First-principles data

## NbO (P-6m2)
optB86b-vdW results
theoretical band gap: 0.00 eV
expt.: NbO (NaCl type, Pm-3m): band gap 0 eV (a metal, no gap)

## ordered Sn0.1Ge0.3Si0.6 (Imm2), +1.5% [001]/[010] shear strain
DFT-HSE06 results
theoretical band gap: 0.71 eV

## C4H3RuO4P (Cc)
r²SCAN+D3(BJ) results
theoretical band gap: 3.39 eV

## ordered Zr0.75Ti0.25O2 (P-43m), at 7.5 GPa
evGW@r²SCAN results
theoretical band gap: 6.26 eV

## GaTi2C (R3m), uniaxial [1-100] strain of -1%
HISS+SOC results
theoretical band gap: 0.00 eV

## Pd5AuCu8 (Amm2), at 2.5 GPa
v2-sregTM results
theoretical band gap: 0.00 eV

## Ag4Au3Sr2 (Fmmm), uniaxial [001] strain of +1.5%
r²SCAN+SOC results
theoretical band gap: 0.00 eV

## HfGeSi2O8 (P3), -1.6% (0001) biaxial strain
DFT-PBEsol results
theoretical band gap: 4.60 eV

## V8W (I4/mmm)
AM05 results
theoretical band gap: 0.00 eV

## Pb3BeS4 (I-42m)
DFT-PBEsol results
theoretical band gap: 0.20 eV

## AlLaSe2 (Cm), at 6 GPa
GW (G0W0 from r²SCAN) results
remark: doubtful
theoretical band gap: 0.89 eV

## ordered Ge0.25Si0.75O2 (Cmmm)
DFT-HSE06 results
theoretical band gap: 5.99 eV

## W3TaSe5Te3 (P3m1)
DFT-HSE06 results
theoretical band gap: 0.00 eV

## AlNbHf2 (Cmcm)
HISS results
theoretical band gap: 0.00 eV

## AuCd2AlTe4 (I-42m)
DFT-HSE06 results
theoretical band gap: 1.27 eV

## CuCrTe2 (R-3m), at 8 GPa
TM results
theoretical band gap: 0.00 eV